Calculations on the (010) surface of W2Re3O2N8H5 [Cm] with r²SCAN+rVV10 yield a surface formation energy of 3.2 J/m^2. With DFT (r2SCAN), we obtain for the (10-1) surface of Ba15GdMgSc15O40 [P1] a surface formation energy of 1.0 J/m^2. Calculations on the (110) face of Os2Ga5Si [Cmm2, no. 35] with DFT (r2SCAN) yield a surface formation energy of 1.3 J/m^2. With DFT (r2SCAN), we obtain for the (10-14) surface of Ni3CoTe8 [R-3] (remark: perhaps lowered by a distortion) a surface formation energy of 0.4 J/m^2. With DFT (r2SCAN), we obtain for the (10-14) surface of Na3SrNb4O12 [R-3c] a surface formation energy of 1.1 J/m^2. With DFT (r2SCAN), we obtain for the (110) face of V5B6 [I4_1/amd, no. 141] a surface formation energy of 3.4 J/m^2. With DFT (r2SCAN), we obtain for the (110) surface of Na6Sn2(BO3)4(SO4) [Fd-3] (remark: may be polar) a surface formation energy of 1.3 J/m^2. With DFT (r2SCAN), we obtain for the (110) face of ZnMn3Sc8O16 [P-4m2, no. 115] a surface formation energy of 1.2 J/m^2. Calculations on the (100) face of Ta2W2O11 [C2/m, no. 12] with r²SCAN+rVV10 yield a surface formation energy of 1.0 J/m^2. With DFT (r2SCAN), we obtain for the (101) face of KNa2VO4 [I-42m, no. 121] (alternative slab cut) (remark: may be polar) a surface formation energy of 0.9 J/m^2. Calculations on the (001) face of silicon disulfide (SiS2) [P4_2/nmc, no. 137] with r²SCAN+rVV10 yield a surface formation energy of 0.1 J/m^2. With DFT (r2SCAN), we obtain for the (100) face of Na7Be8MnSiO4(AsO4)7 [P1, no. 1] a surface formation energy of 0.8 J/m^2.